a-SiO₂ with a free-OH surface coverage of 1.4 groups/nm², etch step (*O)3Si(OH) + H2O(g) → (*O)2Si(OH)2 + *OH (H2O breaking the Si-O back bond), initial coordination shell of the reacting Si: 4 O at 1.62, 1.63, 1.65 and 1.66 Å, scissile bond 1.66 Å, supercell area 1.45 nm² by r²SCAN+rVV10 (remark: one patch of a glass that a learned potential made; one site of one small amorphous model; the surface is metastable, as it has a lower form) => vacuum-referenced highest occupied eigenvalue of the slab prior to the step -8.00 eV, LUMO level of the slab before the etch step (E_vac = 0) -2.21 eV, change in the slab's outward dipole per simulation cell from the unreacted surface to the products before desorption 0.01 e Å
Si(110), with one H on each top Si atom, etch step (*Si)Si(OH)3 + H2O(g) + NH3(g) → *SiH + NH3(g) + Si(OH)4(g) (H2O breaking the last Si-Si back bond, with NH3 as the proton's relay; once the site has reacted with 2 H2O), 1.25 nm² cell by r²SCAN+rVV10 (remark: its k-points omit Γ, so the gap may be too wide) => vacuum-referenced highest occupied eigenvalue of the slab prior to the step -5.21 eV, LUMO level of the slab before the etch step (E_vac = 0) -3.14 eV